DFT results

m-O2Zr, complex formed by a scandium substitutional on zirconium and a scandium substitutional on zirconium, charge -1, spin 1/2, about C1 symmetry, nucleus: Sc with 7 O at 2.06 to 2.27 Å, part of the defect, 2.15 Å from the atom with the most spin
functional: PBEsol on HSE06 geometries
remark: transition-metal guests' couplings missed their lab check; this charge is never the stable one
Fermi contact hyperfine coupling of ⁴⁵Sc: -10.2 MHz
⁴⁵Sc dipolar hyperfine coupling constant T (A∥ = a_iso + 2T): 0.26 MHz